## YRh4Si2 (P42/mnm), neutral Rh-on-Si antisite, 28-atom cell
DFT-r2SCAN results
avg. 1NN radial relaxation around the defect (+ outward, − inward): 0.071 angstrom
maximum host-atom displacement: 0.135 angstrom

## Si5C (P-6m2)
DFT-PBEsol results
cell parameter a: 3.555 angstrom
c-axis lattice parameter: 18.10 angstrom

## Mg2AgGeTe4 (I-42m)
DFT-HSE06 results
density of states within about 0.4 eV of the Fermi energy: 0.296 states/eV per atom

## BaSr (Fd-3m)
DFT-PBEsol results
heat of formation: 0.01 eV/atom

## double perovskite Cs2NaBiF6
DFT (LDA) results
computed maximum bandgap in the neighbourhood of the Fermi energy: 4.945 eV
computed highest occupied to lowest unoccupied eigenvalue gap: 4.945 eV

## SrCo2N2(100) surface (I4/mcm), 6.0 Å slab
r²SCAN+rVV10 results
work function: 3.07 eV

## LiSr3NbO6 (R-3c), Pt substituting for Li, 1 in 4
RS-DDH results
computed maximum bandgap in the neighbourhood of the Fermi energy: 3.190 eV
computed highest occupied to lowest unoccupied eigenvalue gap: 3.190 eV
net spin magnetic moment per cell: 1 Bohr magnetons
maximum site-projected spin moment: 0.681 Bohr magnetons

## TiFeIrGa(110) surface (F-43m), 8.4 Å slab
PBEsol+DMFT results
largest paramagnetic-state d-shell local moment at long times: 1.565 Bohr magnetons
highest instantaneous on-site magnetic moment of the d electrons: 2.237 Bohr magnetons
mass enhancement factor: 2.156

## TiPt2Cu(110) surface (P4/mmm), 11.4 Å slab
r²SCAN+SOC results
work function: 4.76 eV

## Pb5S2Se3 (Immm)
DFT-r2SCAN results
computed maximum bandgap in the neighbourhood of the Fermi energy: 0.661 eV
computed highest occupied to lowest unoccupied eigenvalue gap: 0.661 eV

## magnesium sulfide(10-10) surface (P6_3mc), 3.5 Å slab
DFT-PBEsol results
computed direct gap E_g,dir: 1.107 eV

## baddeleyite-type TaNO(110) surface, 3.5 Å slab
DFT-r2SCAN results
computed bandgap: 2.03 eV
observed: bulk TaNO (P21/c): band gap = 2.5 eV

## PuOF (P4/nmm), (100) surface, 3.9 Å film
DFT-r2SCAN results
conduction band minimum below the vacuum level: 2.29 eV

## SrRuOsO6(11-20) surface (P312), 10.5 Å slab
SevenNet-l3i5 (machine-learned potential) results
γ_surf: 0.64 J/m^2

## ScFe4Ga4Al4 (I4/mmm)
PBEsol+DMFT results
largest paramagnetic-state d-shell local moment at long times: 0.926 Bohr magnetons
highest instantaneous on-site magnetic moment of the d electrons: 1.883 Bohr magnetons

## Fe3SnC (Pm-3m)
DFT-HSE06 results
density of states within about 0.4 eV of the Fermi energy: 0.144 states/eV per atom

## CdZnS2(100) surface (Pna2_1), 10.2 Å slab
DFT-HSE06 results
γ_surf: 0.39 J/m^2

## CaPd4In2 (P4_2/mnm)
DFT-PBEsol results
remark: without LO-TO splitting
highest-frequency Γ mode without LO–TO splitting: 217 cm-1

## Cu3NiAl4 (P4/mmm)
MS-B86bl results
mean atomic volume: 12.7 A^3/atom

## Ta2WCo12 (I4/m)
PET-OMat-S (machine-learned potential) results
B_0: 196 GPa

## BeGeN2 (Pna21), (010) surface, 5.9 Å film
r²SCAN+rVV10 results
conduction band minimum below the vacuum level: 3.46 eV

## Mg2NiBr6 (C2/m), sheet, 2 layers thick
HSE03 results
conduction band minimum below the vacuum level: 4.22 eV

## MgZrNi2, (110) film, thickness ≈ 9 Å, Zn substituted for the outermost Mg
vdW-DF-cx results
density of states within about 0.2 eV of the Fermi energy: 0.710 states/eV per atom

## In3Al2P5(100) surface (C2), 4.5 Å slab
DFT-HSE06 results
conduction band minimum below the vacuum level: 4.34 eV